Simulation summary

compound & symmetry & case & functional & remark & result \\
\hline
O at the (10-11)[1-210] symmetric tilt grain boundary of hcp Ru & - & preferred interstitial site, areal solute density 1/0.66 nm⁻² & r2SCAN meta-GGA & this method missed its lab check & segregation energy from an interstitial site in bulk Ru (negative if bound) -0.85 eV \\
gaseous GaCl2(NH3) & - & name: amminedichlorogallium & ωB97M-V//ωB97X-D3(BJ) & - & change in the cation's energy on relaxing from the neutral's geometry -1.38 eV; change in the anion's energy on relaxing from the neutral's geometry (the anion is in loosely held pieces) -0.98 eV \\
gas-phase dissociative ionization e⁻ + AlMeCl → AlCl⁺ + CH3 + 2 e⁻ & - & - & r2SCAN-D4//ωB97X-D3(BJ) & not checked against measurements & thermochemical threshold energy at 0 K 10.57 eV \\
otherwise H-terminated Si(001)-(2×1) & - & reaction Si2H6(g) → Si2H5* + H* (dissociative adsorption) at the two atoms of one dimer (bare Ge and bare Ge), in-plane supercell area 2.36 nm² & transition-state theory on ωB97M-V//r2SCAN+rVV10 & r2SCAN+rVV10 missed its lab check on barriers & log10 of the rate constant of crossing the barrier in s⁻¹ (from the adsorbed state, 800 °C) 9.4; log10 of the rate constant of crossing the barrier in s⁻¹ (from the adsorbed state, 1000 °C) 9.8 \\
monoclinic Ga2O3 & - & substitutional Ta on the Ga site, 1×10²⁰ defects per cm³ on octahedral gallium sites, each of charge +2, ignoring scattering by free electrons and holes, mean over crystal directions & HSE06 (partly with r2SCAN force constants) + T-matrix and Boltzmann transport & the same calculation in r2SCAN missed its lab check on dopants that give free carriers; the defect's scattering is probably a little low & lattice thermal conductivity at 300 K (with only the defect's force-constant change) 13.8 W/(m K) \\
normal near-interface C-C bond in model 4 of the polar-face SiO2/4H-SiC stack & - & 1.1 Å into the 4H-SiC from interface 1, the Si face, (0001), of 4H-SiC against SiO2, at a site bonded to 1 C + 3 Si, Fermi level at the VBM of 4H-SiC & HISS & one site in one model; not checked against measurements & formation energy from the neutral site as built (charge 0) 0.00 eV; formation energy from the neutral site as built (charge -1) 4.68 eV; formation energy from the neutral site as built (charge -2) 8.87 eV \\
substitutional N on the O site in amorphous Ga-Zn-O (Ga:Zn = 2:1) & - & at the oxygen site bound to gallium at 1.81 and 1.88 Å and to zinc at 1.99 Å before defect formation & DD-PBE0 & a learned potential made the glass; not checked against measurements, and a related check on crystals missed; a single hole may be bound too weakly; one site in one model & effective correlation energy U 0.85 eV \\
initially bare monoclinic ZrO2(-111), after adsorbing 1.5 HBr per nm² & - & 1.33 nm² cell & r2SCAN+rVV10 & - & mean Bader charge before the modification (surface O bonded to 1 H of the added atoms) -1.21 e; mean Bader charge after the modification (surface O bonded to 1 H of the added atoms) -1.29 e; mean length of the intact back bonds to Zr before the modification (surface O bonded to 1 H of the added atoms) 1.979 Å; mean length of the intact back bonds to Zr after the modification (surface O bonded to 1 H of the added atoms) 2.172 Å \\
gas-phase reaction MoOBr → MoBr + O & - & - & CCSD(T)//PBE0-D3(BJ) & not checked against measurements & reaction enthalpy at 298 K 606.7 kJ/mol \\
gaseous SiH2 & - & name: silylene & r2SCAN-D4//ωB97X-D3(BJ) & not checked against measurements & vertical electron affinity 1.34 eV; anion vertical detachment energy 1.36 eV \\
neutral Al atom interacting with a neutral Ir atom in vacuum & - & lowest-energy spin-unrestricted solution found & scalar-relativistic r2SCAN & - & net number of unpaired spins (0.6 Å apart) 2; net number of unpaired spins (0.7 Å apart) 2; net number of unpaired spins (0.8 Å apart) 2; net number of unpaired spins (0.9 Å apart) 2; net number of unpaired spins (1 Å apart) 0.00; net number of unpaired spins (1.1 Å apart) 0.00 \\
4H-SiC & P6_3mc & vacancy–P defect pair (Va_C–P_C), 4H polytype, charge 0, spin 1/2, on the hexagonal site of C and the quasi-cubic site of C, about Cs symmetry, nucleus: P with 4 Si at 2.14 to 2.26 Å, part of the defect, 3.4 Å from the atom with the most spin & PBEsol on HSE06 geometries & this charge is never the stable one & net spin on the atom (in its Voronoi cell) 0.009 electrons \\